- La2Mo2C3 (C2/m, #12): PET-MAD-S 1.6 (machine-learned potential) formation energy -0.29 eV per atom
- TaPt2SeS4Te (Cm, #8): LDA (remark: doubtful: it includes the strain energy of another functional's geometry) formation energy -0.64 eV per atom
- NaSbSeS (P2/m, #10): LAK (remark: doubtful: it includes the strain energy of another functional's geometry) formation energy -0.68 eV per atom
- Sc3Zn4Si2 (P-62m, #189): HSE06 (remark: doubtful: it includes the strain energy of another functional's geometry) formation energy -0.60 eV per atom
- TaSnSe2 (P-6m2, #187): r2SCAN+SOC formation energy -0.67 eV per atom
- Fe5Co3Pd2 (P4/mmm, #123): PET-OMat-S (machine-learned potential) formation energy -0.04 eV per atom
- MgLaPd2Zn (I-4m2): HSE06 (remark: doubtful: it includes the strain energy of another functional's geometry) formation energy -0.77 eV per atom
- MgGaAlSe3Te (P1, #1): PET-OMat-S (machine-learned potential) formation energy -0.79 eV per atom
- ScZrZn3 (Cmcm, #63): PBEsol formation energy -0.31 eV per atom
- Fr2Sb2As (Fmmm): PET-MAD-S 1.6 (machine-learned potential) formation energy -0.45 eV per atom
- La2NiAu2 (C2/m, #12): WC (remark: doubtful: it includes the strain energy of another functional's geometry) formation energy -0.60 eV per atom
- Sc2SiO5 (I41/amd): PBEsol formation energy -3.33 eV per atom